Computed values

Compound & Space group & System & Method & Remark & Result \\
\hline
nickel orthogermanate (Ni2GeO4) & Fd-3m, No. 227 & tin at the nickel position (Sn(Ni)), 25% Sn & PBEsol+DMFT & - & largest lasting moment of a d shell in the paramagnet 1.901 μB; largest instantaneous moment of a d shell 1.933 μB \\
Y3Ge2 & P4/mbm, No. 127 & (100) surface plane, 11.3 Å film & GAM & - & density of states within about 0.2 eV of the Fermi level 1.077 states/eV per atom \\
PtB & - & (100) film, about 8 Å thick, with Co for the outermost Pt & PBEsol & - & mean distance to the nearest neighbour 1.874 Å; height between the outermost atoms 5.346 Å; distance from a replaced site to the nearest atom of the rest of the film 1.948 Å \\
Zr2N2Te & P-3m1 & Hf substituting for Zr, 1 in 12 & r2SCAN & - & density of states within about 0.4 eV of the Fermi level 0.105 states/eV per atom \\
LiH3NI & P21, No. 4 & neutral vacant hydrogen site (Va(H)) (site 3 of 3), 24-atom cell, from the pure elements & r2SCAN+D3(BJ) & - & defect formation energy 2.55 eV \\
VCsP2S7 & C2, No. 5 & neutral vacant sulfur site (Va(S)) (site 2 of 4), 33-atom cell & r2SCAN+D3(BJ) & - & net spin moment of the cell 6 μB; largest spin moment on one atom 1.807 μB \\
Cd3Ir4Si & Fmmm, No. 69 & - & r2SCAN-L & - & density of states within about 0.4 eV of the Fermi level 0.431 states/eV per atom \\
H4NI & P4/nmm & neutral H vacancy, 48-atom cell & PBEsol+SOC & - & net spin moment of the cell 0.983 μB; largest spin moment on one atom 0.334 μB; largest orbital moment on one atom, in size 0.078 μB \\
Ta2FeBa3O9 & P-3m1, No. 164 & neutral vacant oxygen site (Va(O)) (next to 1 Fe and 1 Ta), 30-atom cell & PBEsol+DMFT & - & largest lasting moment of a d shell in the paramagnet 3.848 μB; largest instantaneous moment of a d shell 3.876 μB \\
AgSbS2 & Pnma & P substituting for Sb, 1 in 8 & PET-OMAD-S (machine-learned potential) & - & substitution energy 0.37 eV \\
Sn2Ga2Au5 & P-1, No. 2 & - & PET-MAD-S 1.6 (machine-learned potential) & - & bulk modulus 81 GPa \\
Al3Ga4N7 & Cm, No. 8 & indium at the gallium position (In(Ga)) (site 4 of 4), 1 in 8 & GAM & doubtful: it includes the strain energy of another functional's geometry & substitution energy 1.66 eV \\